First-principles data

formula  symmetry  case  theory  DOS within ~0.4 eV of E_F [states/eV per atom]
monoclinic C2 Hf1 Nb2  C2/m  -  r2SCAN+rVV10+SOC  0.312
L12 TiRh₃  -  Bi(Ti) defect, 11.1% Bi-doped  DFT-HSE06  0.528